Simulation summary

1. Au in Fm-3m, vacancy-mediated jump of one Al solute atom into an adjacent vacant Au site, jump distance 2.92 Å, fractional displacement (0, 0.5, 0.5): LAK + a wind-force scattering model (remark: the same calculation in r2SCAN missed its lab check) wind effective valence times resistivity, K, with the current parallel to the atomic jump (negative sign for a wind force along the electron flow) -214 micro-ohm cm
2. OH-terminated amorphous TiO₂ (4.1 OH nm⁻²), reaction O-H* + Ti(NMe2)4 → O-Ti(NMe2)3* + HNMe2 (Ti(NMe2)4 = tetrakis(dimethylamido)titanium) at a full inhibitor layer of aniline (bound by aniline + OH* → C6H6N* + H2O; 2.7 per nm²), in-plane cell area 1.46 nm², pressure of the gas 10 Pa: transition-state theory on optB88-vdW//r²SCAN+rVV10 (remark: not checked against measurements; a surface atom is drawn up, over an unknown barrier; one patch of a glass that a learned potential made; with estimated vibrations) k_B T² d ln k_des/dT for the gaseous product at 250 °C 1.14 eV, log10 of the rate coefficient for desorption of the gaseous product in s⁻¹ at 250 °C 7.2
3. vacancy of In beside a vacancy of Se in free-standing monolayer InSe: r²SCAN+rVV10 (remark: not checked against measurements) E_bind (neutral defects, positive means attraction) 1.15 eV
4. In-site-doped In₂O₃ (Ia-3) with [Lu]/([Lu] + [In]) = 3.12% (9.5×10²⁰ cm⁻³), periodic neutral impurity centers of point group 2, first coordination shell of 6 O, pristine r2SCAN lattice vectors, non-SOC calculation: LAK on r²SCAN geometries (remark: not checked against measurements; another form is close in energy, and other methods may prefer it) free-carrier-to-dopant ratio n_free/N_dop (carriers in host bands) 0.00
5. Hf-doped SrTiO₃ perovskite (1 Hf replacing Ti per 4 f.u.), stress-free P1 structure: GGA-PBEsol (remark: not checked against measurements) computed band gap 2.2 eV
6. Li₂CuSn₂ in I4₁/amd, crystal structure from r2SCAN: PBEsol + Boltzmann transport with a constant relaxation time (remark: the same calculation in r2SCAN missed its lab check on Hall coefficients for a constant mean free path) ordinary low-field Hall coefficient R_H for B ∥ a at 295 K (negative for electrons) 4.24 ×10⁻¹⁰ m³/C, normal Hall coefficient at 295 K in a weak magnetic field parallel to c (negative for n-type conduction) 1.82 ×10⁻¹⁰ m³/C, ordinary ⟨R_H⟩ (295 K, B → 0, orientation average) 3.44 ×10⁻¹⁰ m³/C
7. gaseous AlF3: PBE0-D3(BJ) Al-F coordination bond length, from central Al to ligand F 1.628 Å, net atomic charge of the central Al (IAO analysis) 1.81 e, Bader atomic charge at the Al centre 2.57 e
8. Rh/Rh(111), single adatom at an A-type step with alternating Rh and Ni edge atoms: r²SCAN+rVV10 (remark: this method missed its lab check on metal adatoms; the slab's magnetism may be an artefact; the added element's arrangement is assumed) adatom adsorption energy at the lower step edge, referenced to the isolated atom (negative if bound) -5.402 eV
9. SH/H-terminated Ge(100)-(2×1) (one of each per dimer, all SH on the same side of the dimer row), band of the bend of SH bonded to Ge (4 modes per cell), lateral cell size 1.3 nm²: GGA-PBEsol (remark: not checked against measurements; rough, from few k-points) infrared band strength per cell, summed over the two in-plane axes 500 km/mol
10. NiSi in Pnma, He at an interstitial site, at 1 bar He, assuming no compound formation: RPBE on rescaled r²SCAN geometries (remark: not checked against measurements) log₁₀ c_eq (dissolved He atoms per host atom, T = 100 °C) -59.3, log₁₀ c_eq (dissolved He atoms per host atom, T = 400 °C) -35.9, log₁₀ c_eq (dissolved He atoms per host atom, T = 800 °C) -25.1
11. Pd₁₅P₂ in R-3: r²SCAN hexagonal lattice constant a 7.158 Å, lattice parameter c (hexagonal setting) 17.192 Å
12. Mo in Im-3m: HSE (remark: not checked against measurements) spin-summed Fermi surface area 45.2 Å⁻², mean Fermi velocity v_F 10.7 ×10⁵ m/s, density of states at the Fermi level 0.436 states/(eV atom)
13. the reaction Co(tmeda)Cl2* + SiH3* → Co(tmeda)Cl* + SiH3Cl* on Co/Si-terminated CoSi(100), tmeda: tetramethylethylenediamine: harmonic transition-state theory on r²SCAN+rVV10//rev-vdW-DF2 (remark: the same calculation in rev-vdW-DF2 missed its lab check on barriers; the energy of spin polarization is rev-vdW-DF2's; the barrier may be far too high, as the path may not begin at the reactant's lowest pose; the slab's lower magnetic state isn't used) common logarithm of the rate constant of the forward reaction in s⁻¹ per site, at 200 °C and unit coverages 4.2, common logarithm of the rate constant of the forward reaction in s⁻¹ per site, at 300 °C and unit coverages 5.8, common logarithm of the rate constant of the forward reaction in s⁻¹ per site, at 400 °C and unit coverages 6.9, log10 of the reverse rate coefficient in s⁻¹ per surface site at 300 °C, for unit coverages of the reacting species 9.2
14. amorphous InGaZnO₄ generated with a cooling rate of 3 K/ps, Ga atom (bonded to 4 O; 3.41 Å from the defect) at an O vacancy holding one H (charge -1; as H on metal; the missing O was bonded to 2 In and 1 Ga; nearest metals Ga at 1.5 Å, In at 1.8 Å, In at 2.3 Å, Zn at 3.1 Å and Zn at 3.2 Å): HSE06 on r²SCAN geometries (remark: such values missed their lab check; a learned potential made the glass; it may ionize in a larger cell; metals trap two of the electrons, and in HSE06 such forms are almost never as stable as charge +1) nuclear quadrupole coupling constant C_Q of ⁷¹Ga -17.5 MHz
15. amorphous In-Ga-Zn-O (In:Ga:Zn = 1:3:2), 12 O atoms (those within 4 Å of the defect) at an O vacancy holding one H (charge -1; as H on metal; the missing O was bonded to 1 In and 2 Ga; nearest metals Ga at 1.8 Å, Ga at 2.0 Å, Ga at 2.8 Å, In at 3.0 Å and Zn at 3.3 Å): r²SCAN (remark: not checked against measurements; a learned potential made the glass; metals trap two of the electrons, and in HSE06 such forms are almost never as stable as charge +1; includes a lasting rearrangement of the glass; without the cell's charged background, about 0.2 eV higher per unit of positive charge) average O 1s XPS binding-energy shift (initial-state approximation, referenced to the same atoms without the defect) -0.23 eV
16. aqueous-phase cathodic half-reaction [VOCl₂(H₂O)₃]⁺ + H⁺ + e⁻ → [VCl₂(OH)(H₂O)₃]⁺: r²SCAN-D4/SMD//B3LYP-D4 with 12 explicit outer waters (remark: the method's mean absolute error on like measurements is 0.30 V) standard reduction potential vs. SHE 0.64 V